DFT results

The S_Br defect in Ti2N2ClBr (Pmm2, orthorhombic) (1 in 4) was studied in PBE+D3(BJ) (remark: doubtful), where its net spin moment of the cell equals 0.389 μB and its largest spin moment on one atom equals 0.148 μB. the WP2(010) surface (Cmc21, orthorhombic) (5.6 Å film) was studied in GGA-PBE, where its density of states within about 0.2 eV of the Fermi level equals 0.776 states/eV per atom. The Vac_Cu^× defect in Cu2CdSnO4 (P312, trigonal) (24-atom cell) was studied in r²SCAN (remark: doubtful), where its density of states within about 0.4 eV of the Fermi level equals 0.275 states/eV per atom. Within GGA-PBEsol, TaMoN2 (P3m1, trigonal) is found to have an elastic constant C13 of 255.3 GPa, an elastic constant C33 of 531.6 GPa, an elastic constant C44 of 23.86 GPa, a Poisson's ratio (Hill average) of 0.404, a longitudinal speed of sound in a polycrystal of 5.691 km/s and a transverse speed of sound in a polycrystal of 2.287 km/s. The Vac_Se^× defect (site 2 of 3) in a sheet of Sb4SSe5 (20-atom cell) was studied in TPSS, where its electron affinity equals 4.5 eV. A free-standing 2D crystal of ZrSSe (P-3m1, trigonal) (1 layer) was studied in r²SCAN (remark: doubtful), where its ionization potential equals 6.1 eV. Within LDA, the Ta_Ti defect (11-fold site) in omega-phase Ti (1 in 36) is found to have a lattice constant a of 4.462 Å, a lattice constant c of 2.765 Å, a mean distance from the doped site to its 11 nearest neighbours of 2.815 Å and a change in volume per atom of 0.316 %. YScAlN3 (C2/c, monoclinic) was studied in GGA-PBEsol, where its volume equals 11 Å³ per atom. Within r²SCAN, the Li2MgZrO4(100) surface (I-4m2, tetragonal) (4.2 Å film) is found to have an electron affinity of 1.2 eV. Within r2SCAN+D3(BJ), Pb substituting for In in InGaSe2 (P-6m2) (1 in 8) (remark: doubtful: it includes the strain energy of another functional's geometry) is found to have a substitution energy of 1.6 eV. A neutral As-on-P antisite in Al2PAs (Pmn21) (32-atom cell) was studied in HSE03, where its calculated widest gap near the Fermi level equals 1.824 eV and its calculated gap between filled and empty levels equals 1.824 eV. Cd3Zn2S5 (Cm, monoclinic) was studied in GGA-PBEsol, where its formation energy equals -0.7 eV per atom.